Q: What does r2SCAN+rVV10 give for tin-119 Mössbauer spectra of triclinic C10H22O2Sn (P-1, #2)?
A: The isomer shift against CaSnO3 or SnO2 (Sn) is 3.10 mm/s, the quadrupole splitting (Sn) is 2.24 mm/s, the field gradient Vzz (Sn) is -26.8 ×10²¹ V/m² and the field gradient's asymmetry (Sn) is 0.19.

Q: What does r2SCAN+rVV10 give for the 119Sn Mössbauer spectrum of Y3SnTe2 (Immm)?
A: The isomer shift against CaSnO3 or SnO2 (Sn) is 1.83 mm/s, the quadrupole splitting (Sn) is -0.33 mm/s, the field gradient Vzz (Sn) is 3.74 ×10²¹ V/m² and the field gradient's asymmetry (Sn) is 0.59.